- BiSb$_{5}$Te$_{9}$ (Cm): r2SCAN+D3(BJ) volume 33 Å³ per atom
- (11$\bar{2}$0)-oriented wurtzite indium monophosphide surface, 8.4 Å thick film: PBE surface energy 0.5 J/m²; vs experimental value: InP (F-43m): surface energy = 0.86 J/m² ((110) face, fracture surface energy)
- SnGeSi$_{10}$ (Cm), neutral $\mathrm{Va_{Si}}$ (site 1 of 10), 36-atom supercell, elemental reference states: r2SCAN formation energy 2.8 eV
- GaAlAs2 (P3m1), neutral Al vacancy, under -0.8% of biaxial strain in the (0001) plane, 36-atom cell, from the pure elements: MACE-MPA-0 (machine-learned potential) formation energy 3.0 eV